Simulation summary

r²SCANh gives Zn8Ge6IrSbO24 in P-1 a net magnetic moment of 0.00 μB/atom.